With r2SCAN+rVV10, we obtain for I4/mmm Hf3Te2(001) on Fm-3m VN(100) a work of separation of 0.54 J/m², a shortest distance across of 3.25 Å and a contact potential of 0.41 eV.
With r2SCAN+rVV10, we obtain for a SrMg2N2 (0001)/Zn2SnO4 (101) [spinel (111)] junction a work of separation of 2.06 J/m², a shortest distance across of 1.84 Å and an interface dipole of 0.24 eV.
With r2SCAN+rVV10, we obtain for a Sr4As2O (001)/Na2PtO2 (010) junction a work of separation of 0.90 J/m², a shortest distance across of 2.52 Å and an interface dipole of 0.31 eV.
With r2SCAN+rVV10, we obtain for I4/m Zr5Te4(100) on P-4m2 Ga2AsP(100) [zincblende (110)] (remark: this method failed a lab check: work of separation) a work of separation of 0.85 J/m².
Calculations on a CaMnO3 (010)/monoclinic HfZrO4 (001) [ferroelectric hafnia (100)] junction with r2SCAN+rVV10 yield a work of separation of 2.52 J/m², a shortest distance across of 1.91 Å and an interface dipole of 1.16 eV.
With r2SCAN+rVV10, we obtain for CuAu(101) on Sc-ended ScB2(11−21) (aluminium diboride structure) a work of separation of 2.49 J/m², a work of adhesion (at most twice the metal's surface energy) of 2.49 J/m², a contact angle of 40 degrees and a spacing of 1.78 Å.
Calculations on a ZrB12 (100)/Ni3S2 (21-31) junction with r2SCAN+rVV10 yield a work of separation of 2.05 J/m², a shortest distance across of 1.91 Å and a contact potential of -1.15 eV.
Calculations on Os (0001)/YVO4 (110) (zircon type) with r2SCAN+rVV10 (remark: this method failed a lab check: a work of adhesion's change between two substrates) yield a work of separation of 1.21 J/m², a work of adhesion (at most twice the metal's surface energy) of 1.21 J/m² and a contact angle of 132 degrees.